DFT results

Calculations on interstitial Fe at the perfect screw dislocation in Si in Fd-3m (Burgers vector 1/2⟨110⟩, line along ⟨110⟩, core structure: glide set, reconstructed with a double period, one defect per 15.4 Å of line) with r2SCAN (remark: this method missed its lab check) yield a defect–dislocation binding energy at EF = EV + 0.21 eV, positive for attraction of 0.54 eV and a defect–dislocation binding energy at EF = EV + 0.57 eV, positive for attraction of 0.54 eV.